compound	space group	functional	remark	result	experiment
3C-Ag (110) on top of delafossite PtCoO2 (01-12), lattice match 2	-	r²SCAN+rVV10	-	work of separation W_sep 1.66 J m⁻²; shortest interfacial contact distance 2.50 Å; Φ(Ag) − Φ(PtCoO2) -0.829 eV	-
AlN/GaN heterostructure grown on Al0.5Ga0.5N(10−10)	-	HSE06 + SOC	-	CBO (GaN relative to AlN) -1.19 eV; calculated band gap of AlN 5.47 eV; calculated band gap of GaN 3.38 eV	the interface of AlN with GaN: conduction band offset 1.75 eV (in size, approximate value)
monoclinic BeP2 (110) on top of monoclinic Y2Si2O7 (110)	-	r²SCAN+rVV10	-	work of separation W_sep 0.869 J m⁻²; shortest interfacial contact distance 1.59 Å; interface dipole potential step ΔV 0.662 eV	-
tetragonal Sr2ZnN2 (001)/tetragonal InGaAs2 (001) [zincblende (100)] heterostructure	-	r²SCAN+rVV10 with HSE06 band edges	-	VBO (Sr2ZnN2 relative to InGaAs2) 0.603 eV; CBO (Sr2ZnN2 relative to InGaAs2) 1.67 eV	-
α-bismuth niobate	-	an optimally tuned hybrid (PBE-based)	-	tuned short-range Fock exchange fraction α 21.3 %; spread of the Wannier function used for tuning 1.19 Å²	-
Sn (100)/Sr-ended SrZrO3 (101) (orthorhombic perovskite structure) stack	-	r²SCAN+rVV10	-	metal–substrate distance 2.81 Å	-
tetragonal CuInSe2 (101)/monoclinic ScTaO4 (010) heterostructure	-	r²SCAN+rVV10 with HSE06 band edges	-	VBO (CuInSe2 relative to ScTaO4) 3.11 eV; CBO (CuInSe2 relative to ScTaO4) -1.94 eV	-
Ru3Co on amorphous ZrO2	-	r²SCAN with HSE06 band edges	a learned potential made the glass; doubtful	hole injection barrier 3.43 eV	-
rhombohedral SrNiF6 (11-20) on top of hexagonal MoSe2 (0001)	-	r²SCAN+rVV10	-	work of separation W_sep 0.383 J m⁻²; shortest interfacial contact distance 2.87 Å; interface dipole potential step ΔV 2.25 eV	-
InAs/In0.8125Al0.125Ga0.0625As0.5625Sb0.4375 heterostructure grown on GaP0.1875Sb0.8125(001)	-	HSE06 + SOC	-	CBO (In0.8125Al0.125Ga0.0625As0.5625Sb0.4375 relative to InAs) 0.395 eV; VBO (InAs relative to In0.8125Al0.125Ga0.0625As0.5625Sb0.4375) -0.408 eV; calculated band gap of InAs 0.315 eV; calculated band gap of In0.8125Al0.125Ga0.0625As0.5625Sb0.4375 0.303 eV	-
hexagonal Nb3Te4 (10-10) on top of rhombohedral LaAlO3 (11-20), lattice match 2	-	r²SCAN+rVV10	this method failed a lab check: work of separation	work of separation W_sep 1.40 J m⁻²	-
NaCl-type TbAs (100) on top of rhombohedral CuGaO2 (01-12)	-	r²SCAN+rVV10	-	shortest interfacial contact distance 2.28 Å; interface dipole potential step ΔV 0.0538 eV	-
Fm-3m Au(111) on Pnnm In4Te3(010)	-	r²SCAN+rVV10 with HSE06 band edges	this method failed a lab check: a barrier's change between two metals on one substrate	electron injection barrier 0.196 eV; hole injection barrier 0.271 eV	-
cubic BaO (100)/half-Heusler LiAlSi (100) heterostructure	-	r²SCAN+rVV10 with HSE06 band edges	-	VBO (BaO relative to LiAlSi) -2.86 eV; CBO (BaO relative to LiAlSi) -0.0996 eV	-
B2 TbZn (111) on top of cubic SrCl2 (111)	-	r²SCAN+rVV10	-	shortest interfacial contact distance 2.70 Å; interface dipole potential step ΔV -0.247 eV	-
amorphous Y0.6B0.4O1.5 on 4H-SiC	-	r²SCAN with hybrid band edges	a learned potential made the glass; this method failed a lab check: barrier for electrons	CBO (Y0.6B0.4O1.5 relative to 4H-SiC) 1.28 eV	-
Ir (111)/CaCO3 (10−14) (calcite structure) stack	-	r²SCAN+rVV10	this method failed a lab check: a work of adhesion's change between two substrates	work of separation W_sep 0.820 J m⁻²; work of adhesion (limited to the metal's work of cohesion) 0.820 J m⁻²; contact angle 136 degrees	-
H-phase Ti2AlN (0001) on top of tetragonal SnO2 (100)	-	r²SCAN+rVV10	this method failed a lab check: work of separation	work of separation W_sep 5.21 J m⁻²	-
orthorhombic SrSn (010) on top of body-centered cubic Nb (110)	-	r²SCAN+rVV10	-	work of separation W_sep 1.54 J m⁻²; shortest interfacial contact distance 2.95 Å; Φ(SrSn) − Φ(Nb) -2.50 eV	-
α-Li3N (10-10) on top of cubic ZnS (110)	-	r²SCAN+rVV10	-	work of separation W_sep 1.03 J m⁻²; shortest interfacial contact distance 1.93 Å; interface dipole potential step ΔV -1.13 eV	-
Zr4BN3	Pm-3m	r²SCAN	-	shear modulus μ 160 GPa; Young's modulus (Y) 390 GPa	-
cubic ScPd3 (110) on top of FeSi-type PdGa (110)	-	r²SCAN+rVV10	-	work of separation W_sep 3.60 J m⁻²; shortest interfacial contact distance 2.46 Å; Φ(ScPd3) − Φ(PdGa) 0.106 eV	-
LaScO3/K0.5Na0.5TaO3 on K0.5Na0.5TaO3(001)	-	a dielectric-dependent hybrid + SOC	-	VBO (LaScO3 relative to K0.5Na0.5TaO3) 0.216 eV; calculated band gap of LaScO3 6.21 eV; calculated band gap of K0.5Na0.5TaO3 3.95 eV	-
Fm-3m Pt(111) on R-3m RbYS2(0001), fit 2	-	r²SCAN+rVV10 with HSE06 band edges	this method failed a lab check: a barrier's change between two metals on one substrate	electron injection barrier 2.90 eV; hole injection barrier 0.324 eV	-
trigonal SnS2 (0001)/InSe (0001) (P-6m2) heterostructure	-	r²SCAN+rVV10 with HSE06 band edges	-	VBO (SnS2 relative to InSe) -1.48 eV; CBO (SnS2 relative to InSe) -0.301 eV	-
orthorhombic NiGe (101) on top of cubic CdSe (110)	-	r²SCAN+rVV10	-	shortest interfacial contact distance 2.37 Å; interface dipole potential step ΔV -0.284 eV	-
Zr3Fe on amorphous ZrO2	-	r²SCAN with HSE06 band edges	a learned potential made the glass; doubtful	hole injection barrier 4.23 eV	-
orthorhombic Ag3PS4 (100)/orthorhombic Sc2Te3 (001) heterostructure	-	r²SCAN+rVV10 with HSE06 band edges	-	VBO (Ag3PS4 relative to Sc2Te3) -2.22 eV; CBO (Ag3PS4 relative to Sc2Te3) -0.256 eV	-
α-Ge3N4 (10-10)/cation-ordered rock-salt Li3NbO4 (110) heterostructure	-	r²SCAN+rVV10 with HSE06 band edges	-	VBO (Ge3N4 relative to Li3NbO4) 2.62 eV; CBO (Ge3N4 relative to Li3NbO4) 0.959 eV	-
P41212 TeO2(100) on Fm-3m NaCl(100)	-	r²SCAN+rVV10 with HSE06 band edges	-	VBO (TeO2 relative to NaCl) 0.382 eV; CBO (TeO2 relative to NaCl) -2.18 eV	-
Cu3Au-type NbIr3 (110) on top of monoclinic Al2O3 (100)	-	r²SCAN+rVV10	-	shortest interfacial contact distance 2.21 Å; interface dipole potential step ΔV 0.850 eV	-
cubic TaN (100) on top of cubic ScN (100), lattice match 2	-	r²SCAN+rVV10	this method failed a lab check: work of separation	work of separation W_sep 2.45 J m⁻²	-